| Crystal | Functional | Result |
|---|---|---|
| hexagonal Ta2GaC(0001) on top of hexagonal BN(0001) | r²SCAN+rVV10 | smallest cross-interface atomic separation 2.22 angstrom; interfacial dipole energy 1.60 eV |
| orthorhombic Sr2Si(001) on top of trigonal SiO2(10-10) | r²SCAN+rVV10 | smallest cross-interface atomic separation 2.28 angstrom |